{"formula": "Cr2CeCsO8", "sg": "C2/m, monoclinic", "xc": "r²SCAN+U", "energy above hull [meV/atom]": 50, "density [g/cm³]": 3.46}
{"formula": "IrRhV2", "sg": "Cmmm, orthorhombic", "xc": "r2SCAN", "electrons per atom (filled shells, V 3d)": 3.8, "band centre from the Fermi level (filled shells, V 3d) [eV]": -2.16, "electrons per atom (filled shells, Rh 4d)": 8.2, "band centre from the Fermi level (filled shells, Rh 4d) [eV]": -3.25, "electrons per atom (filled shells, Ir 5d)": 7.9, "band centre from the Fermi level (filled shells, Ir 5d) [eV]": -3.62}
{"formula": "SnIrY3", "sg": "Cmcm, orthorhombic", "xc": "r2SCAN", "formation energy [eV per atom]": -0.8}
{"formula": "ZrF4·3H2O", "sg": "P-1, triclinic", "xc": "r²SCAN+rVV10", "electron mass (at 6° from c) [m_e]": 7.3, "electron mass (at 16° from [110]) [m_e]": 17, "electron mass (at 7° from [1−10]) [m_e]": 45}
{"formula": "Ga4Ir3Co", "sg": "I4/mmm, tetragonal", "xc": "r2SCAN", "electrons per atom (filled shells, Co 3d)": 7.9, "band centre from the Fermi level (filled shells, Co 3d) [eV]": -2.18, "electrons per atom (filled shells, Ir 5d)": 8.1, "band centre from the Fermi level (filled shells, Ir 5d) [eV]": -3.51, "electrons per atom (filled shells, Ga 4s)": 1.0, "band centre from the Fermi level (filled shells, Ga 4s) [eV]": -8.46}
{"formula": "ReLi3O4", "sg": "P2/c, monoclinic", "xc": "r2SCAN", "distance to the next valence band [eV]": 0.29}
{"formula": "RuMnCaSrO6", "sg": "P21, monoclinic", "case": "ruthenium-99 Mössbauer spectra", "xc": "r2SCAN", "isomer shift against Ru metal (Ru) [mm/s]": -0.06, "quadrupole coupling (Ru) [mm/s]": -0.23, "field gradient Vzz (Ru) [×10²¹ V/m²]": -2.93, "field gradient's asymmetry (Ru)": 0.92}
{"formula": "C2H4O6P2Sn2", "sg": "P21/c, monoclinic", "xc": "r²SCAN+rVV10", "electrons per atom (filled shells, C 2p)": 3.4, "band centre from the valence band top (filled shells, C 2p) [eV]": -4.88, "electrons per atom (filled shells, P 3p)": 1.3, "band centre from the valence band top (filled shells, P 3p) [eV]": -5.88, "electrons per atom (filled shells, O 2p)": 5.0, "band centre from the valence band top (filled shells, O 2p) [eV]": -3.70}
{"formula": "HfCaNa2Se4", "sg": "P2/m, monoclinic", "xc": "r2SCAN", "electron mass (along b) [m_e]": 0.24, "electron mass (along [101]) [m_e]": 1.2, "electron mass (along [10−1]) [m_e]": 13}
{"formula": "ScPdPtCu", "sg": "I-4m2", "xc": "r2SCAN", "states at the Fermi level per eV per atom of its element (Sc 3d)": 0.40, "states at the Fermi level per eV per atom of its element (Pd 4d)": 0.074, "states at the Fermi level per eV per atom of its element (Pt 5d)": 0.080, "states at the Fermi level per eV per atom of its element (Cu 3d)": 0.060}
{"formula": "Nb14AlSn", "sg": "P4/mmm", "xc": "r2SCAN", "states at the Fermi level per eV per atom of its element (Nb 4d)": 0.94, "states at the Fermi level per eV per atom of its element (Al 3p)": 0.29, "states at the Fermi level per eV per atom of its element (Sn 5s)": 0.061, "states at the Fermi level per eV per atom of its element (Sn 5p)": 0.22}
{"formula": "Cu8P", "sg": "I4/mmm", "xc": "r2SCAN", "remark": "metallic, and in good metals electrons carry most of the heat", "bulk over shear modulus": 3.25, "longitudinal sound speed [km/s]": 5.09, "transverse sound speed [km/s]": 2.38, "mean sound speed [km/s]": 2.68, "Debye temperature [K]": 353, "minimum lattice thermal conductivity [W/(m K)]": 1.1}
{"formula": "ordered K1.5Li0.5NpTe3", "sg": "C2/m, monoclinic", "xc": "r²SCAN+rVV10", "magnetic moment [μB per atom]": 0.0}
{"formula": "Cu3Ni", "sg": "Pmmm, orthorhombic", "xc": "r2SCAN", "field gradient Vzz (Ni) [×10²¹ V/m²]": -0.32, "field gradient's asymmetry (Ni)": 0.25, "quadrupole coupling size (Ni) [MHz]": 1.26, "highest NQR line (Ni) [MHz]": 0.638}
{"formula": "Fe5VTi2B2", "sg": "P4/mbm, tetragonal", "xc": "r2SCAN", "states at the Fermi level per eV per atom of its element (Ti 3d)": 0.17, "states at the Fermi level per eV per atom of its element (V 3d)": 0.17, "states at the Fermi level per eV per atom of its element (Fe 3d)": 0.60, "states at the Fermi level per eV per atom of its element (B 2p)": 0.063}
{"formula": "ordered Cs0.75K0.25Te", "sg": "Immm, orthorhombic", "xc": "r²SCAN+rVV10 shifted to the HSE06 gap", "refractive index at long wavelengths": 2.01, "electronic permittivity": 4.06, "refractive index at 589 nm": 2.14, "birefringence at long wavelengths": 0.406, "birefringence at 589 nm": 0.591, "onset of direct absorption at 1 per μm [eV]": 2.42}
{"formula": "Ti2Mo2Rh", "sg": "I4/mmm", "xc": "r2SCAN", "interband ε2 (3 eV)": 22, "interband ε2 (5 eV)": 14}
{"formula": "BaTcP2O8", "sg": "C2/m, monoclinic", "xc": "r2SCAN", "mean Bader basin volume (Ba) [Å³]": 25.1, "mean Bader basin volume (Tc) [Å³]": 10.4, "mean Bader basin volume (P) [Å³]": 2.9, "mean Bader basin volume (O) [Å³]": 15.4}
{"formula": "YRh4ZnAl2", "sg": "P4/mmm", "xc": "r2SCAN", "quadrupole coupling size (Zn) [MHz]": 0.807, "highest NQR line (Zn) [MHz]": 0.242}
{"formula": "Cu3(AsF6)F6", "sg": "Im-3m", "xc": "r2SCAN", "formation energy [eV per atom]": -1.9}
{"formula": "Al7Ga5", "sg": "C2/m, monoclinic", "xc": "r2SCAN", "elastic constant (C46) [GPa]": 0.0}
{"formula": "Ga2InAgBa", "sg": "Imm2, orthorhombic", "xc": "r2SCAN", "formation energy [eV per atom]": -0.4}
{"formula": "iridarsenite (IrAs2)", "xc": "r2SCAN", "mean Bader charge (Ir) [e]": -0.27, "mean Bader charge (As) [e]": 0.13}
{"formula": "SrAg2VS4", "sg": "I222", "xc": "r2SCAN", "site moments (V) [μB]": 1.06, "site moments (S) [μB]": -0.04}